Computed values

crystal  space group  case  theory  remark  result
clean ZrN(100)  -  ordered monolayer of the amine C12H27N (R-NH2 → RNH2*, R = dodecyl), 3.18 molecules per nm², 1 per cell  rev-vdW-DF2  -  tail gauche bond count 0 per cell; average number of molecule–surface bonds 1 per molecule; N(molecule)–Zr(surface) bond length 2.45 angstrom
ordered Hf₀.₅Zr₀.₅O₂  Pc  Hf-site Ta adjacent to Zr-site La, polar orthorhombic phase, Hf and Zr in alternate (001) planes, charge +1, spin 1/2, about C1 symmetry, nucleus: O with 1 O at 2.07 Å, 2 Hf at 2.20 to 2.33 Å and 2 Zr at 2.22 to 2.27 Å, 2.07 Å from the atom with the most spin  r2SCAN on HSE06 geometries  a lower, rearranged state exists  eQV_zz/h at the ¹⁷O nucleus -5.94 MHz; spin density integrated over the atom's Voronoi cell 0.383 electrons
amorphous Al₂O₃ on the (2̄01) surface of β-Ga₂O₃  -  O atom (bonded to 1 Al at 1.78 Å and 2 Ga at 1.85 to 2.02 Å; 1.9 Å from the defect's centre; 0.7 Å into the amorphous Al2O3 from the interface) at an O vacancy (charge +2; 0.8 Å into the β-Ga2O3 from the interface) in a stack  r2SCAN ΔSCF on HSE06 geometries  atoms' shifts narrowly missed their lab check; one small model of the interface; the glass has partly ordered; includes a wider rearrangement of the stack; includes this model's interface dipole  EB shift of O 1s referenced to the mean line in β-Ga₂O₃ without the defect 1.32 eV
Ti(C₆H₆)₂* splitting into Ti(C₆H₆)* and C₆H₆* on the (111) facet of C54-TiSi₂, Si-terminated, with 13.2 H per nm² preadsorbed  -  1.82 nm² cell  harmonic transition-state theory on RPBE//rev-vdW-DF2  the surface itself rearranges; the layer rearranges into a lower form than its reference; the layer has a lower arrangement that the search missed; counts from the reactant's rearranged layer; the search may have missed a lower arrangement of the layer; may include a further rebuilding of the surface; DFT didn't follow the whole path; the saddle is mainly another motion than the bond's breaking; may be too fast, as any rise to the separated fragments isn't counted; the reactant is unbound in this method, so this means little  200 °C forward rate constant, log10(k/s⁻¹) -1.9; 300 °C forward rate constant, log10(k/s⁻¹) 0.5; 400 °C forward rate constant, log10(k/s⁻¹) 2.1
a-GaZnO (Ga:Zn = 1:2)  -  O atom (bonded to 2 Ga and 2 Zn; to 2 Ga and 1 Zn without the defect; 3.14 Å from the defect) at an O vacancy (charge 0; the missing O was bonded to 1 Ga and 3 Zn; nearest metals Zn at 1.5 Å, Ga at 1.7 Å, Zn at 2.2 Å, Zn at 2.2 Å and Zn at 3.3 Å)  HSE06 on r2SCAN geometries  such values missed their lab check; a learned potential made the glass  ¹⁷O C_Q 4.75 MHz
a-GaZnO (Ga:Zn = 1:1)  -  Ga atom (bonded to 4 O; 3.50 Å from the defect) at an O vacancy with one H 2.2 Å away (charge -1; as H on metal; the missing O was bonded to 1 Ga and 3 Zn; the metals nearest to the vacant site are Ga at 1.5 Å, Zn at 1.7 Å, Zn at 1.8 Å, Zn at 2.0 Å and Ga at 3.3 Å)  DFT-r2SCAN  not checked against measurements; a learned potential made the glass; metals trap two of the electrons; without the cell's charged background, about 0.2 eV higher per unit of positive charge; with the core hole its sign may differ  initial-state Ga 1s core-level shift (CLS) from the mean Ga binding energy in the defect-free film 0.30 eV; initial-state chemical shift of the Ga 1s XPS binding energy from the same atom's defect-free value 0.17 eV
Mn at the Σ3 (111)[1-10] symmetric tilt grain boundary (coherent twin) in fcc Ir  -  substituting for Ir, 1.3 solute atoms per nm²  LDA + Landauer transport  the same calculation in r2SCAN missed its lab check on pure metals' clean boundaries; what a magnetic solute adds depends strongly on the functional; may not be converged  ΔγGB (specific resistance change from the clean GB) 0.0483 fΩ m²; area-specific resistance 0.144 fΩ m²; ⟨R⟩, average electron reflection probability 21.7 %; conductance per area from the Landauer formula 1.506 ×10¹⁵ S/m²
bare m-WO₃(001) surface  -  etch step ClF3(g) → ClF (on 1 O) + 2 F (each on 1 W) (ClF3 breaking its Cl-F bond), 1.08 nm² cell  HSE06-D3(BJ)//r2SCAN+rVV10  not checked against measurements; the saddle covers only part of the step; the saddle may be that of another motion  activation energy Ea, referenced to the adsorbed state 1.18 eV; ETS relative to the separated reactants 0.59 eV; activation barrier in the reverse direction 1.82 eV
amorphous SiO₂ (densified)  -  reaction Si-O + NH3 → Si-NH2 + H-O of one molecule with one Si-O bond, at one 1.62 Å bond picked as typical, with the attacked Si bonded to 4 O, and the leaving O to 2 Si at an angle of 137° to the bond, at the transition state  r2SCAN+rVV10  the glass is a bond-switching model; the attacked bond doesn't fully break  atoms-in-molecules (AIM) charge on the Si undergoing attack 3.22 e; leaving O Bader charge -1.50 e; Bader charge of the molecule-derived N -1.58 e; partial charge (Bader) on the transferred H 0.60 e
Pd_Si in WSi₂(112) (tetragonal phase, Si termination, depth 2.5 Å)  -  -  r2SCAN+rVV10 on rescaled rev-vdW-DF2 geometries  the same calculation in rev-vdW-DF2 missed its lab check on pure metals  ΔE_sub (Pd from Pd(s), Si to Si(s)) 1.76 eV; segregation energy E_seg with respect to the same type of site at a depth of 4.4 Å (negative if this site is favoured) -0.44 eV
a single Pd adatom at a B step (with a triangular microfacet) of Ag(111)  -  -  DFT-PBEsol  -  E(step foot) − E(terrace) -0.830 eV
amorphous organosilicate dielectric (SiCOH) containing one -CH3 group per silicon atom (simulated as Si₂₂C₂₂O₃₃H₆₆)  -  reaction Si-O + H2S → Si-SH + H-O of one molecule with one Si-O bond, at one 1.63 Å bond picked for a low transition state, with the attacked Si bonded to 3 O and 1 C, and the leaving O to 2 Si at an angle of 132° to the bond, at the transition state  r2SCAN+rVV10  the glass is a bond-switching model  atoms-in-molecules (AIM) charge on the Si undergoing attack 3.01 e; leaving O Bader charge -1.52 e; Bader charge of the molecule-derived S -0.58 e; partial charge (Bader) on the transferred H 0.66 e
gaseous SiH(SiH3)2  -  name: hydridobis(silyl)silicon  binary-encounter-Bethe (BEB) theory on G0W0 levels//ωB97X-D3(BJ)  not checked against measurements  energy of the electron-impact ionisation cross-section maximum 56 eV
alpha-BeO  -  Be-site Rh  DFT-HSE06  -  nearest-neighbour Rh–O distance, charge state -1 2.06 angstrom; displacement of Rh from the lattice site in charge state -1 0.14 angstrom; nearest-neighbour Rh–O distance, charge state -2 2.04 angstrom; displacement of Rh from the lattice site in charge state -2 0.26 angstrom; nearest-neighbour Rh–O distance, charge state -3 2.01 angstrom; displacement of Rh from the lattice site in charge state -3 0.37 angstrom
4H-SiC(0001), with one OH on each top Si atom  -  ordered monolayer of the silanetriol C6H7F9O3Si (O-H* + R-Si(OH)3 → O-Si(OH)2R* + H2O, R = 1H,1H,2H,2H-perfluorohexyl), 3.49 molecules per nm², 2 per cell  optB88-vdW on rev-vdW-DF2 geometries  this kind of calculation missed its lab check; on the hexagonally stacked one of this polytype's two terraces; such changes were mostly too negative; the silanes aren't cross-linked; the uncoated slab has two close forms, which differ in work function  vacuum level shift ΔE_vac on coating, excluding band bending 1.38 eV
the reaction Ru(hfac)2(CO)2* → Ru(hfac)(CO)2* + hfac* on Ru(0001) precovered with 23.9 B per nm²  -  1.59 nm² cell, hfac: hexafluoroacetylacetonate  harmonic transition-state theory on optB88-vdW//rev-vdW-DF2  the same calculation in rev-vdW-DF2 missed its lab check on clean surfaces' barriers; the surface itself rearranges; the search may have missed a lower arrangement of the layer; only an estimate, as no saddle converged; may be too fast, as any rise to the separated fragments isn't counted  200 °C forward rate constant, log10(k/s⁻¹) 3.8; 300 °C forward rate constant, log10(k/s⁻¹) 5.6; 400 °C forward rate constant, log10(k/s⁻¹) 6.9; log₁₀ of the surface reaction probability per collision from the gas phase at 300 °C -2.8